DFT results

With AM05, we obtain for a (001)-oriented surface of manganese arsenide (Pnma) (8.9 Å film) a work function of 4.61 eV. Calculations on a (10-11)-oriented surface of 3R-calcium disilicide (12.9 Å film) with revPBE yield a work function of 3.69 eV. Calculations on a (001)-oriented surface of ZrPtSi (Pnma) (15.1 Å film) with PW91 yield a work function of 3.91 eV. Calculations on a (100)-oriented surface of ScPdZn (Cmcm) (8.5 Å film) with DFT-r2SCAN yield a work function of 3.99 eV. Calculations on a (11-20)-oriented surface of ZrMoN$_{2}$ (P-6m2) (7.5 Å film) with DFT-PBE yield a work function of 3.64 eV. With DFT-PBE, we obtain for a (11-20) slab of manganese antimonide (about 8 Å thick) a work function of 4.27 eV. With DFT-PBE, we obtain for the (10-10) surface of ZrTi2N3 (P-3m1) (8.0 Å film) a work function of 4.02 eV. Calculations on a (111) slab of NiAg$_{3}$ (about 9 Å thick, with Cd for the outermost Ag) with DFT-PBEsol yield a work function of 4.47 eV. Calculations on a nanosheet of NbSSe (P-3m1) (2 layers) with PBE+D3(BJ) yield a work function of 5.59 eV. Calculations on a (010)-oriented surface of Ni$_{4}$GeSi (Pmn2$_{1}$) (15.0 Å film) with DFT-PBEsol yield a work function of 4.70 eV. Calculations on a (110)-oriented surface of niobium phosphide (I4$_{1}$md) (5.9 Å film) with WC yield a work function of 3.85 eV. Calculations on the (100) surface of WMo (C2/m) (8.9 Å film) with DFT-PBEsol yield a work function of 4.80 eV.